Simulation summary

[HISS] TaPt2S3Te2Se (Cm) (remark: doubtful: it includes the strain energy of another functional's geometry): energy relative to the composition-weighted average of TaPt2S3Se3 and TaPt2S3Te3 in their Cm forms = -15.28 meV per atom
[r²SCAN+D3(BJ)+SOC] TaPt2S3TeSe2 (Cm) (remark: doubtful: it includes the strain energy of another functional's geometry): energy relative to the composition-weighted average of TaPt2S3Se3 and TaPt2S3Te3 in their Cm forms = -27.55 meV per atom